First-principles data

Task: estimate the DFT-HSE06 result for Ta<sub>2</sub>W<sub>3</sub>Ge (R-3m).
Answer: calculated energy gap 0.00 eV